r2SCAN meta-GGA run on CaAlSb (calcium aluminum antimonide) [I4/mmm], at the lattice parameters of CaMgSb finished: mean distance to the nearest neighbour = 3.128 Å, mean distance from the Al site to its 12 nearest neighbours = 3.210 Å
DFT (PBEsol) run on Ir3Zn intermetallic [I4/mmm] finished: volume = 13.8 Å³ per atom
MS2 run on TiCu2 intermetallic [P6/mmm], at the lattice parameters of TiAg2 finished: computed band gap = 0.00 eV
HSE06+BSE run on lithium orthotantalate [C2/m], -1% (001) biaxial strain finished: binding energy of the lowest direct exciton = 1.012 eV, refractive index at 589 nm with excitons = 2.076